DFT results

hydroxylated MgO(111), with 13.1 bridging OH per nm², band of the Mo-O stretch of O bonded to three Mg and Mo (mixed with the symmetric Mg-O stretch of O bonded to three Mg and Mo; skeletal bend at Mg bonded to six O; one mode per cell) at the reacting site after the step O-H* + MoO2Cl2 → O-MoO2Cl* + HCl, slab model with a cell area of 0.9 nm² by r2SCAN+rVV10 (remark: such values missed their lab check in r2SCAN+rVV10; the product may have lower forms) -> vibrational frequency in the harmonic approximation 761 cm-1, harmonic frequency ω of the deuterated analog (D for H) 767 cm-1
Q³ α-cristobalite SiO2(101) surface (4.9 SiOH nm⁻²), band of the O-H stretch of hydrogen-bonded OH bonded to Si (one mode per cell) at the reacting site after the step O-Mo(NMe2)3* → O-MoH(NMe2)2* + MeN=CH2 (earlier: Mo(NMe2)4 binds at O-H and loses NMe2 as HNMe2), slab model with a cell area of 1.6 nm² by rev-vdW-DF2 (remark: such values missed their lab check in r2SCAN+rVV10; the product may have lower forms) -> vibrational frequency in the harmonic approximation 3316 cm-1